First-principles data

Crystal & Symmetry & System & Theory & Solution energy of Ge on the N site [eV] & Solution energy of Ge on the N site at saturation [eV] & Relaxation volume of Ge on the N site [Å³] \\
\hline
monoclinic Ti$_{5}$TaN$_{6}$ & C2/m & Ge in dilute solid solution & r²SCAN & 4.64 & 4.92 & 13.9 \\